Computed values

Crystal, Case, Theory, Remark, Result
reaction Ni(tmeda)Cl2* → Ni(tmeda)Cl* + Cl* on Al/Ni-terminated NiAl(110) precovered with 5.5 C2H5 per nm², "1.64 nm² cell, tmeda: tetramethylethylenediamine", harmonic transition-state theory on r2SCAN+rVV10//rev-vdW-DF2, "the same calculation in rev-vdW-DF2 missed its lab check on clean surfaces' barriers; the layer has a lower arrangement that the search missed; the saddle has no imaginary mode on a rigid slab; the layer rearranges into a higher form than its reference, and a lower one may exist; the search may have missed a lower arrangement of the layer; may be too fast, as any rise to the separated fragments isn't counted; may be bound too weakly, as this method favours another spin", log10 of the forward rate constant in s⁻¹ at 200 °C 7.2; log10 of the forward rate constant in s⁻¹ at 300 °C 8.2; log10 of the forward rate constant in s⁻¹ at 400 °C 8.9
SiClI* dissociation to SiCl* and I* on NiSi(010) with mixed Ni/Si termination (indexed with b < a < c), -, harmonic transition-state theory on optB88-vdW//rev-vdW-DF2, the same calculation in rev-vdW-DF2 missed its lab check on barriers, log10 of the forward rate constant in s⁻¹ at 200 °C 10.4; log10 of the forward rate constant in s⁻¹ at 300 °C 10.8; log10 of the forward rate constant in s⁻¹ at 400 °C 11.2; base-10 logarithm of the per-site reverse rate constant in s⁻¹ at 300 °C and unit coverages 7.9
elementary step MoOCl3* → MoCl3* + O* on O-covered Mo(110) with 10.7 preadsorbed O atoms per nm², 1.12 nm² surface supercell, harmonic transition-state theory on RPBE//rev-vdW-DF2, "the layer rearranges into a higher form than its reference, and a lower one may exist; an adsorbed state may be short-lived; it may split as it lands; a ligand has nearly left the adsorbed molecule; the layer has a lower arrangement that the search missed; the barrier may be far too high, as the path may not begin at the reactant's lowest pose; only an estimate, as no saddle converged; may be too fast, as any rise to the separated fragments isn't counted", log10 of the forward rate constant in s⁻¹ at 200 °C -8.0; log10 of the forward rate constant in s⁻¹ at 300 °C -4.4; log10 of the forward rate constant in s⁻¹ at 400 °C -1.8
the reaction Rh(MeCp)(chd)* → Rh(cyclo[CH2CHCHCHCHCH])(MeCp)* + H* on Rh(211) precovered with 7.9 NH per nm², "1.78 nm² cell, chd: 1,3-cyclohexadiene", harmonic transition-state theory on rev-vdW-DF2, "this method missed its lab check on clean surfaces' barriers; the barrier may be too low, as DFT didn't follow the whole path; may be too fast, as any rise to the separated fragments isn't counted", "log10 of the forward rate constant in s⁻¹ at 200 °C -8.0; log10 of the forward rate constant in s⁻¹ at 300 °C -4.8; log10 of the forward rate constant in s⁻¹ at 400 °C -2.6; base-10 logarithm of the reaction probability per incident gas molecule at 300 °C, if not blocked by the layer -14.1"
the reaction Co(CH2CCH2)(CO)3* → Co(CH2CCH2)(CO)2* + CO* on Co(0001), -, harmonic transition-state theory on r2SCAN+rVV10//rev-vdW-DF2, the same calculation in rev-vdW-DF2 missed its lab check on barriers; a ligand is bound by another atom than usual; its magnetic state may differ from rev-vdW-DF2's, log10 of the forward rate constant in s⁻¹ at 200 °C 10.5; log10 of the forward rate constant in s⁻¹ at 300 °C 11.0; log10 of the forward rate constant in s⁻¹ at 400 °C 11.3
the reaction SiH2CH3* → CH3* + SiH2* on Si/Ti-terminated C54-TiSi2(131) (axes a < b < c), -, harmonic transition-state theory on r2SCAN+rVV10//rev-vdW-DF2, the same calculation in rev-vdW-DF2 missed its lab check on barriers; the saddle has no imaginary mode on a rigid slab, log10 of the forward rate constant in s⁻¹ at 200 °C 7.3; log10 of the forward rate constant in s⁻¹ at 300 °C 8.3; log10 of the forward rate constant in s⁻¹ at 400 °C 9.0; base-10 logarithm of the per-site reverse rate constant in s⁻¹ at 300 °C and unit coverages 9.3
reaction (EtCp)* → cyclo[C(CH2CH2)CHCHCHCH]* + H* on Al/Ru-terminated RuAl(110), -, harmonic transition-state theory on optB88-vdW//rev-vdW-DF2, the same calculation in rev-vdW-DF2 missed its lab check on barriers, log10 of the forward rate constant in s⁻¹ at 200 °C 7.4; log10 of the forward rate constant in s⁻¹ at 300 °C 8.2; log10 of the forward rate constant in s⁻¹ at 400 °C 8.9; base-10 logarithm of the per-site reverse rate constant in s⁻¹ at 300 °C and unit coverages 6.5
bond cleavage in CH3CH(CH3)OH* yielding CH3CH(CH3)O* and H* on the (111) facet of Ir after preadsorption of 1.9 C5H4Et per nm², 1.61 nm² surface supercell, harmonic transition-state theory on r2SCAN+rVV10//rev-vdW-DF2, "the same calculation in rev-vdW-DF2 missed its lab check on clean surfaces' barriers; may be too fast, as any rise to the separated fragments isn't counted", log10 of the forward rate constant in s⁻¹ at 200 °C 8.3; log10 of the forward rate constant in s⁻¹ at 300 °C 8.9; log10 of the forward rate constant in s⁻¹ at 400 °C 9.4